Simulation summary

HSE run on NiGeO2 (P1, #1), at 4 gigapascals finished: calculated lowest direct band-gap energy E_dir = 0.730 eV
DD-RSH-CAM run on magnesium oxide (MgO) (Pm-3m, #221), at 8 gigapascals finished: calculated lowest direct band-gap energy E_dir = 7.550 eV; vs experiment: MgO (Fm-3m) at ambient pressure: band gap 7.83 eV